compound & symmetry & theory & net moment [μB/atom] \\
\hline
Cu$_{3}$Ga$_{3}$P$_{8}$S$_{4}$Si$_{5}$ & P1, no. 1 & HSE06 & 0.00 \\
Cs$_{3}$CuO$_{24}$U$_{4}$V$_{4}$ & P1, no. 1 & r2SCAN & 0.00 \\
GaLa$_{2}$O$_{6}$Sc & P2$_{1}$/c, no. 14 & r2SCAN & 0.00 \\
Hf$_{3}$N$_{16}$Na$_{4}$Ti$_{9}$ & Pm, no. 6 & r2SCAN & 0.00 \\
CuSbSc & P3m1, no. 156 & r2SCAN & 0.00 \\
AuCa$_{2}$N & Cmcm, no. 63 & r2SCAN & 0.00 \\
Li$_{2}$TeO$_{4}$ (lithium tellurate) & C2/c, no. 15 & r2SCAN+rVV10 & 0.00 \\
GdGaO$_{3}$ (gadolinium orthogallate) & Pnma, no. 62 & HSE06 & 0.00 \\